compound	space group	theory	result
C$_{14}$H$_{10}$O$_4$S$_2$	C2/c	r2SCAN+rVV10	C 2p PDOS per atom integrated over occupied states 2.6; DOS-weighted average of E − E$_{VBM}$ over occupied C 2p states -5.25 eV; H 1s PDOS per atom integrated over occupied states 0.6; DOS-weighted average of E − E$_{VBM}$ over occupied H 1s states -6.39 eV; O 2p PDOS per atom integrated over occupied states 4.5; DOS-weighted average of E − E$_{VBM}$ over occupied O 2p states -4.77 eV
RbPbMoO$_5$	C2/c	DFT-r2SCAN	Mo 4d PDOS per atom integrated over occupied states 3.5; band center ε_4d − E$_F$ of occupied Mo states -5.66 eV; O 2p PDOS per atom integrated over occupied states 4.8; band center ε_2p − E$_F$ of occupied O states -3.82 eV
Ba$_3$Pt$_8$In	R3m	DFT-r2SCAN	In 5p PDOS per atom integrated over occupied states 1.8; band center ε_5p − E$_F$ of occupied In states -3.96 eV
monoclinic Cs3RbK2F6	C2/m	DFT-r2SCAN	Cs 5p PDOS per atom integrated over occupied states 5.9; DOS-weighted average of E − E$_{VBM}$ over occupied Cs 5p states -5.32 eV; Rb 4p PDOS per atom integrated over occupied states 6.0; DOS-weighted average of E − E$_{VBM}$ over occupied Rb 4p states -7.43 eV; K 3p PDOS per atom integrated over occupied states 6.0; DOS-weighted average of E − E$_{VBM}$ over occupied K 3p states -10.03 eV
Rh$_2$Pt$_9$Zn	P4/mmm	DFT-r2SCAN	Rh 4d PDOS per atom integrated over occupied states 8.2; band center ε_4d − E$_F$ of occupied Rh states -2.68 eV; Pt 5d PDOS per atom integrated over occupied states 8.9; band center ε_5d − E$_F$ of occupied Pt states -3.55 eV; Zn 3d PDOS per atom integrated over occupied states 10; band center ε_3d − E$_F$ of occupied Zn states -7.19 eV
Rb$_2$NaLuBr$_6$	Fm$\bar{3}$m	r2SCAN+rVV10	Rb 4p PDOS per atom integrated over occupied states 6.0; DOS-weighted average of E − E$_{VBM}$ over occupied Rb 4p states -9.47 eV; Lu 5d PDOS per atom integrated over occupied states 1.9; Lu 4f PDOS per atom integrated over occupied states 14; DOS-weighted average of E − E$_{VBM}$ over occupied Lu 4f states -3.26 eV; Br 4p PDOS per atom integrated over occupied states 5.6
Rb$_2$HfSb$_2$O$_6$	C2/m	r2SCAN+rVV10	Sb 5p PDOS per atom integrated over occupied states 1.7; DOS-weighted average of E − E$_{VBM}$ over occupied Sb 5p states -3.23 eV; O 2p PDOS per atom integrated over occupied states 5.1; DOS-weighted average of E − E$_{VBM}$ over occupied O 2p states -2.29 eV
Hf$_3$NbRu$_2$	P4/mmm	DFT-r2SCAN	Hf 5d PDOS per atom integrated over occupied states 2.9; band center ε_5d − E$_F$ of occupied Hf states -2.44 eV; Nb 4d PDOS per atom integrated over occupied states 4.4; band center ε_4d − E$_F$ of occupied Nb states -1.58 eV; Ru 4d PDOS per atom integrated over occupied states 7.4; band center ε_4d − E$_F$ of occupied Ru states -2.70 eV
La$_5$Pt$_2$	C2/c	DFT-r2SCAN	La 5d PDOS per atom integrated over occupied states 2.2; band center ε_5d − E$_F$ of occupied La states -1.61 eV; La 4f PDOS per atom integrated over occupied states 0.1; band center ε_4f − E$_F$ of occupied La states -1.86 eV; Pt 5d PDOS per atom integrated over occupied states 8.8; band center ε_5d − E$_F$ of occupied Pt states -3.67 eV
Sr$_4$Pd$_2$Ga$_3$	C2/m	DFT-r2SCAN	Pd 4d PDOS per atom integrated over occupied states 9.4; band center ε_4d − E$_F$ of occupied Pd states -3.34 eV; Ga 4s PDOS per atom integrated over occupied states 1.5; band center ε_4s − E$_F$ of occupied Ga states -6.05 eV; Ga 4p PDOS per atom integrated over occupied states 2.7; band center ε_4p − E$_F$ of occupied Ga states -2.04 eV
CaSb$_3$F$_{15}$	P2$_1$2$_1$2$_1$	DFT-r2SCAN	Sb 5s PDOS per atom integrated over occupied states 0.9; DOS-weighted average of E − E$_{VBM}$ over occupied Sb 5s states -6.00 eV; Sb 5p PDOS per atom integrated over occupied states 0.9; DOS-weighted average of E − E$_{VBM}$ over occupied Sb 5p states -4.06 eV; F 2p PDOS per atom integrated over occupied states 5.6; DOS-weighted average of E − E$_{VBM}$ over occupied F 2p states -2.73 eV
BiGaSbO$_6$	P$\bar{3}$1c	DFT-r2SCAN	Ga 4p PDOS per atom integrated over occupied states 0.7; band center ε_4p − E$_F$ of occupied Ga states -4.34 eV; Sb 5s PDOS per atom integrated over occupied states 0.7; band center ε_5s − E$_F$ of occupied Sb states -8.45 eV; Sb 5p PDOS per atom integrated over occupied states 1.0; band center ε_5p − E$_F$ of occupied Sb states -5.09 eV